First-principles data

Compound  Space group  Theory  Volume [Å³/atom]
Ga5As4Sb  R3m  MACE-MPA-0 (machine-learned potential)  24.8
InGaN2  P-4m2  r2SCAN  13.4